Simulation summary

MgCrO4 (space group Cmcm), holes
functional: r2SCAN + SOC
Seebeck coefficient at room temperature and a carrier concentration of 1e+18 cm⁻³: 632 μV/K
Seebeck coefficient at room temperature and a carrier concentration of 1e+19 cm⁻³: 434 μV/K
Seebeck coefficient at room temperature and a carrier concentration of 1e+20 cm⁻³: 243 μV/K
Seebeck coefficient at room temperature and a carrier concentration of 1e+21 cm⁻³: 102 μV/K

Pd4Ti3Sb4 (space group No. 121), electrons
functional: r2SCAN + SOC
remark: The undoped crystal's own electrons and holes change the coefficient by 10 μV/K or more up to 10¹⁸ per cm³ at 600 K and up to 10²⁰ at 900 K, and the second set's often at heavier doping and lower temperature too. Those values, of which some even have their sign reversed, hang on the gap, and on giving electrons and holes the same relaxation time
Seebeck coefficient at room temperature and a carrier concentration of 1e+18 cm⁻³: -623 μV/K
Seebeck coefficient at room temperature and a carrier concentration of 1e+19 cm⁻³: -426 μV/K
Seebeck coefficient at room temperature and a carrier concentration of 1e+20 cm⁻³: -239 μV/K
Seebeck coefficient at room temperature and a carrier concentration of 1e+21 cm⁻³: -96 μV/K

BaNb2O11P2 (space group No. 166), holes
functional: HSE06 + SOC
Seebeck coefficient at room temperature and a carrier concentration of 1e+18 cm⁻³: 743 μV/K
Seebeck coefficient at room temperature and a carrier concentration of 1e+19 cm⁻³: 544 μV/K
Seebeck coefficient at room temperature and a carrier concentration of 1e+20 cm⁻³: 347 μV/K
Seebeck coefficient at room temperature and a carrier concentration of 1e+21 cm⁻³: 152 μV/K

SnSr2SeS3 (space group No. 40), electrons
functional: HSE06 + SOC
Seebeck coefficient at room temperature and a carrier concentration of 1e+18 cm⁻³: -377 μV/K
Seebeck coefficient at room temperature and a carrier concentration of 1e+19 cm⁻³: -190 μV/K
Seebeck coefficient at room temperature and a carrier concentration of 1e+20 cm⁻³: -63 μV/K
Seebeck coefficient at room temperature and a carrier concentration of 1e+21 cm⁻³: -41 μV/K

BeCsF3 (space group No. 62), electrons
functional: r2SCAN + SOC
Seebeck coefficient at room temperature and a carrier concentration of 1e+18 cm⁻³: -410 μV/K
Seebeck coefficient at room temperature and a carrier concentration of 1e+19 cm⁻³: -219 μV/K
Seebeck coefficient at room temperature and a carrier concentration of 1e+20 cm⁻³: -72 μV/K

PdSO4 (palladium sulfate) (space group No. 15), holes
functional: HSE06 + SOC
remark: The holes are so heavy that they may hop rather than move in bands, which the calculation assumes
Seebeck coefficient at room temperature and a carrier concentration of 1e+18 cm⁻³: 759 μV/K
Seebeck coefficient at room temperature and a carrier concentration of 1e+19 cm⁻³: 560 μV/K
Seebeck coefficient at room temperature and a carrier concentration of 1e+20 cm⁻³: 363 μV/K
Seebeck coefficient at room temperature and a carrier concentration of 1e+21 cm⁻³: 172 μV/K

Ag3YTe3 (space group No. 148), holes
functional: HSE06 + SOC
Seebeck coefficient at room temperature and a carrier concentration of 1e+18 cm⁻³: 330 μV/K
Seebeck coefficient at room temperature and a carrier concentration of 1e+19 cm⁻³: 154 μV/K
Seebeck coefficient at room temperature and a carrier concentration of 1e+20 cm⁻³: 83 μV/K
Seebeck coefficient at room temperature and a carrier concentration of 1e+21 cm⁻³: 30 μV/K

Ag2SiO3 (silver metasilicate) (space group No. 19), holes
functional: HSE06 + SOC
Seebeck coefficient at room temperature and a carrier concentration of 1e+18 cm⁻³: 621 μV/K
Seebeck coefficient at room temperature and a carrier concentration of 1e+19 cm⁻³: 423 μV/K
Seebeck coefficient at room temperature and a carrier concentration of 1e+20 cm⁻³: 229 μV/K
Seebeck coefficient at room temperature and a carrier concentration of 1e+21 cm⁻³: 66 μV/K

HfMgN2 (space group No. 166), electrons
functional: HSE06 + SOC
Seebeck coefficient at room temperature and a carrier concentration of 1e+18 cm⁻³: -484 μV/K
Seebeck coefficient at room temperature and a carrier concentration of 1e+19 cm⁻³: -289 μV/K
Seebeck coefficient at room temperature and a carrier concentration of 1e+20 cm⁻³: -118 μV/K
Seebeck coefficient at room temperature and a carrier concentration of 1e+21 cm⁻³: -30 μV/K

monazite-type lanthanum arsenate, holes
functional: HSE06 + SOC
Seebeck coefficient at room temperature and a carrier concentration of 1e+18 cm⁻³: 655 μV/K
Seebeck coefficient at room temperature and a carrier concentration of 1e+19 cm⁻³: 457 μV/K
Seebeck coefficient at room temperature and a carrier concentration of 1e+20 cm⁻³: 265 μV/K
Seebeck coefficient at room temperature and a carrier concentration of 1e+21 cm⁻³: 104 μV/K

W2Se3S (space group No. 187), electrons
functional: r2SCAN + SOC
remark: The undoped crystal's own electrons and holes change the coefficient by 10 μV/K or more up to 10¹⁸ per cm³ at 600 K and up to 10¹⁹ at 900 K, and the second set's often at heavier doping and lower temperature too. Those values hang on the gap, and on giving electrons and holes the same relaxation time. r2SCAN usually makes a gap too narrow. HSE06 gives these bands a gap of 0.77 eV
Seebeck coefficient at room temperature and a carrier concentration of 1e+18 cm⁻³: -441 μV/K
Seebeck coefficient at room temperature and a carrier concentration of 1e+19 cm⁻³: -244 μV/K
Seebeck coefficient at room temperature and a carrier concentration of 1e+20 cm⁻³: -66 μV/K

LaAl3(BO3)4 (space group R32), holes
functional: r2SCAN + SOC
Seebeck coefficient at room temperature and a carrier concentration of 1e+18 cm⁻³: 574 μV/K
Seebeck coefficient at room temperature and a carrier concentration of 1e+19 cm⁻³: 377 μV/K
Seebeck coefficient at room temperature and a carrier concentration of 1e+20 cm⁻³: 194 μV/K
Seebeck coefficient at room temperature and a carrier concentration of 1e+21 cm⁻³: 78 μV/K

LaAlO3 (space group I4/mcm), holes
functional: r2SCAN + SOC
Seebeck coefficient at room temperature and a carrier concentration of 1e+18 cm⁻³: 703 μV/K
Seebeck coefficient at room temperature and a carrier concentration of 1e+19 cm⁻³: 506 μV/K
Seebeck coefficient at room temperature and a carrier concentration of 1e+20 cm⁻³: 322 μV/K
Seebeck coefficient at room temperature and a carrier concentration of 1e+21 cm⁻³: 167 μV/K

Pb2OF2 (space group No. 137), electrons
functional: r2SCAN + SOC
Seebeck coefficient at room temperature and a carrier concentration of 1e+18 cm⁻³: -429 μV/K
Seebeck coefficient at room temperature and a carrier concentration of 1e+19 cm⁻³: -238 μV/K
Seebeck coefficient at room temperature and a carrier concentration of 1e+20 cm⁻³: -85 μV/K
Seebeck coefficient at room temperature and a carrier concentration of 1e+21 cm⁻³: -21 μV/K

Cd2HgMgSe4 (space group No. 121), electrons
functional: HSE06 + SOC
Seebeck coefficient at room temperature and a carrier concentration of 1e+18 cm⁻³: -236 μV/K
Seebeck coefficient at room temperature and a carrier concentration of 1e+19 cm⁻³: -84 μV/K
Seebeck coefficient at room temperature and a carrier concentration of 1e+20 cm⁻³: -23 μV/K

Bi2O3 (bismuth oxide) (space group No. 186), holes
functional: HSE06 + SOC
Seebeck coefficient at room temperature and a carrier concentration of 1e+18 cm⁻³: 665 μV/K
Seebeck coefficient at room temperature and a carrier concentration of 1e+19 cm⁻³: 467 μV/K
Seebeck coefficient at room temperature and a carrier concentration of 1e+20 cm⁻³: 269 μV/K
Seebeck coefficient at room temperature and a carrier concentration of 1e+21 cm⁻³: 73 μV/K

stibnite antimony trisulfide, electrons
functional: r2SCAN + SOC
Seebeck coefficient at room temperature and a carrier concentration of 1e+18 cm⁻³: -535 μV/K
Seebeck coefficient at room temperature and a carrier concentration of 1e+19 cm⁻³: -338 μV/K
Seebeck coefficient at room temperature and a carrier concentration of 1e+20 cm⁻³: -152 μV/K
Seebeck coefficient at room temperature and a carrier concentration of 1e+21 cm⁻³: -22 μV/K

SnZrO4 (space group No. 88), electrons
functional: r2SCAN + SOC
Seebeck coefficient at room temperature and a carrier concentration of 1e+18 cm⁻³: -408 μV/K
Seebeck coefficient at room temperature and a carrier concentration of 1e+19 cm⁻³: -217 μV/K
Seebeck coefficient at room temperature and a carrier concentration of 1e+20 cm⁻³: -72 μV/K
Seebeck coefficient at room temperature and a carrier concentration of 1e+21 cm⁻³: -44 μV/K

SnScAuTe3 (space group No. 11), electrons
functional: r2SCAN + SOC
remark: The undoped crystal's own electrons and holes change the coefficient by 10 μV/K or more up to 10¹⁸ per cm³ at 300 K, up to 10¹⁹ at 600 K and up to 10²⁰ at 900 K, and the second set's often at heavier doping and lower temperature too. Those values, of which some even have their sign reversed, hang on the gap, and on giving electrons and holes the same relaxation time. r2SCAN usually makes a gap too narrow. HSE06 gives these bands a gap of 0.54 eV
Seebeck coefficient at room temperature and a carrier concentration of 1e+18 cm⁻³: -437 μV/K
Seebeck coefficient at room temperature and a carrier concentration of 1e+19 cm⁻³: -258 μV/K
Seebeck coefficient at room temperature and a carrier concentration of 1e+20 cm⁻³: -119 μV/K
Seebeck coefficient at room temperature and a carrier concentration of 1e+21 cm⁻³: -54 μV/K

ReLa3O8 (space group No. 63), electrons
functional: HSE06 + SOC
Seebeck coefficient at room temperature and a carrier concentration of 1e+18 cm⁻³: -670 μV/K
Seebeck coefficient at room temperature and a carrier concentration of 1e+19 cm⁻³: -472 μV/K
Seebeck coefficient at room temperature and a carrier concentration of 1e+20 cm⁻³: -275 μV/K
Seebeck coefficient at room temperature and a carrier concentration of 1e+21 cm⁻³: -90 μV/K

CaPbO3 (calcium metaplumbate) (space group No. 62), holes
functional: r2SCAN + SOC
remark: The undoped crystal's own electrons and holes change the coefficient by 10 μV/K or more up to 10¹⁸ per cm³ at 900 K, and the second set's often at heavier doping and lower temperature too. Those values hang on the gap, and on giving electrons and holes the same relaxation time. r2SCAN usually makes a gap too narrow. HSE06 gives these bands a gap of 1.70 eV
Seebeck coefficient at room temperature and a carrier concentration of 1e+18 cm⁻³: 633 μV/K
Seebeck coefficient at room temperature and a carrier concentration of 1e+19 cm⁻³: 437 μV/K
Seebeck coefficient at room temperature and a carrier concentration of 1e+20 cm⁻³: 258 μV/K
Seebeck coefficient at room temperature and a carrier concentration of 1e+21 cm⁻³: 116 μV/K

Lu3TaO7 (space group C2221), holes
functional: HSE06 + SOC
Seebeck coefficient at room temperature and a carrier concentration of 1e+18 cm⁻³: 572 μV/K
Seebeck coefficient at room temperature and a carrier concentration of 1e+19 cm⁻³: 374 μV/K
Seebeck coefficient at room temperature and a carrier concentration of 1e+20 cm⁻³: 189 μV/K
Seebeck coefficient at room temperature and a carrier concentration of 1e+21 cm⁻³: 84 μV/K

4H-germanium (space group No. 194), electrons
functional: r2SCAN + SOC
remark: The undoped crystal's own electrons and holes change the coefficient by 10 μV/K or more up to 10¹⁹ per cm³ at 600 K and up to 10¹⁹ at 900 K, and the second set's often at heavier doping and lower temperature too. Those values hang on the gap, and on giving electrons and holes the same relaxation time. r2SCAN usually makes a gap too narrow. HSE06 gives these bands a gap of 0.53 eV
Seebeck coefficient at room temperature and a carrier concentration of 1e+18 cm⁻³: -289 μV/K
Seebeck coefficient at room temperature and a carrier concentration of 1e+19 cm⁻³: -124 μV/K
Seebeck coefficient at room temperature and a carrier concentration of 1e+20 cm⁻³: -97 μV/K
Seebeck coefficient at room temperature and a carrier concentration of 1e+21 cm⁻³: -36 μV/K

Al2BiS4 (space group No. 126), electrons
functional: r2SCAN + SOC
Seebeck coefficient at room temperature and a carrier concentration of 1e+18 cm⁻³: -639 μV/K
Seebeck coefficient at room temperature and a carrier concentration of 1e+19 cm⁻³: -441 μV/K
Seebeck coefficient at room temperature and a carrier concentration of 1e+20 cm⁻³: -241 μV/K
Seebeck coefficient at room temperature and a carrier concentration of 1e+21 cm⁻³: -48 μV/K